Computed values

compound; symmetry; case; theory; remark; result
2H-aluminium nitride; -; substitutional Si impurity at the Al site next to a substitutional S impurity at the N site, lowest formation energy configuration for each q; r2SCAN; not checked against measurements; "E(+/0) - E_VBM 3.80 eV; pressure coefficient of the (+1/0) charge transition level with respect to the valence band edge 14 meV/GPa; d[EC − ε(+1/0)]/dP 28 meV/GPa"
rutile tin(IV) oxide; -; substitutional S impurity at the O site, N↑ − N↓ equivalent to 0 μB at q = +2 and 1 μB at q = +1, higher-lying local minimum at q = +2; DD-r²SCAN; one charge is never the lowest (negative U); "E(2+/+) - E_VBM 1.53 eV; E_CBM - E(2+/+) 2.46 eV"
cubic Zn4SeS3; P-43m, No. 215; substitutional F impurity at the Se site, chemically ordered alloy; r²SCAN with HSE06 band edges; "the host's gap may be too narrow; this method missed its lab check"; "E(+/-) - E_VBM 2.33 eV; E_CBM - E(+/-) 0.70 eV"
luzonite AlGa3As4; -; substitutional Hf impurity at the Ga site, chemically ordered alloy; r²SCAN with HSE06 band edges; "spin-orbit coupling matters here, and is left out; less sure for a partly filled d or f shell; this method missed its lab check"; "E(+/0) - E_VBM 1.33 eV; E_CBM - E(+/0) 0.34 eV"
rutile GeO2; P42/mnm; Ta on Ge's site, net spin 0 μB at charge +1 and 1 μB at charge 0; r2SCAN; "one charge would lose its carrier to a band; this method missed its lab check"; "E(+/0) - E_VBM 2.79 eV; E_CBM - E(+/0) -0.29 eV"
ScAl7N8; Cm; Pd on Al's site, an ordered alloy, on the 2a site with 4 N neighbours at a mean 1.91 Å; r²SCAN with HSE06 band edges; "less sure for a partly filled d or f shell; the host's gap may be too narrow"; "E(2+/+) - E_VBM 0.83 eV; E_CBM - E(2+/+) 4.51 eV; E(+/0) - E_VBM 1.58 eV; E_CBM - E(+/0) 3.76 eV; E(0/-) - E_VBM 2.41 eV; E_CBM - E(0/-) 2.93 eV"
α-quartz silicon(IV) oxide; P3_221, No. 154; substitutional P impurity at the Si site next to a substitutional Mg impurity at the Si site, N↑ − N↓ equivalent to 0 μB at q = +1 and 1 μB at q = 0, higher-lying local minimum at q = 0; r2SCAN; "it has rearranged away from the named sites; the spin is unsure; one charge would lose its carrier to a band; this method missed its lab check"; "E(+/0) - E_VBM -0.03 eV; E_CBM - E(+/0) 6.63 eV"
rutile titanium(IV) oxide; -; substitutional Pd impurity at the Ti site, net magnetization 1 μB (q = -1), 2 μB (q = -2); DD-r²SCAN; depends on the cell's size; "E(-/2-) - E_VBM 2.03 eV; E_CBM - E(-/2-) 1.45 eV"
cubic Y2O3; Ia-3; Hf on Y's site next to interstitial O, in its lowest form at each charge; DD-r²SCAN; not checked against measurements; "E(+/-) - E_VBM 2.47 eV; pressure coefficient of the (+1/-1) charge transition level with respect to the valence band edge 1 meV/GPa; d[EC − ε(+1/-1)]/dP 29 meV/GPa"
cubic Al8SbAs7; F-43m, No. 216; substitutional Te impurity at the Sb site, chemically ordered alloy; HSE06 + a hydrogenic model with r²SCAN's band mass; this method missed its lab check; "E(+/0) - E_VBM 1.63 eV; E_CBM - E(+/0) 0.03 eV"
diamond cubic Si; Fd-3m; Bi on Si's site next to C on Si's site, net spin 1 μB at charge 0 and 0 μB at charge -1; HSE06; -; "E(0/-) - E_VBM 1.02 eV; E_CBM - E(0/-) 0.12 eV"
B-diniobium pentoxide; C2/c, No. 15; substitutional Zn impurity at the Nb site; r²SCAN with HSE06 band edges; "the host's gap is unsure; the carriers probably lie mostly on the host's atoms"; "E(3+/2+) - E_VBM 0.70 eV; E_CBM - E(3+/2+) 3.36 eV; E(2+/+) - E_VBM 0.97 eV; E_CBM - E(2+/+) 3.09 eV; E(+/3-) - E_VBM 1.54 eV; E_CBM - E(+/3-) 2.52 eV"